Compound	Case	Method	Lowest yttrium–phosphoryl O Wiberg bond order	Maximum Wiberg bond index between Y and ligand phosphoryl O	WBI_min(Y–OH2)	max. WBI(Y–OH2)
[Y(C₂H₅O₇P₂)(H₂O)₆] dissolved in water	square antiprismatic, singlet, ligand bound by 2 phosphoryl O, protonated at alcohol O and phosphoryl O; ligand, in any protonation state: 1-hydroxyethane-1,1-diphosphonate	ωB97M-V/SMD//B3LYP-D4 with no outer waters	0.42	0.49	0.28	0.32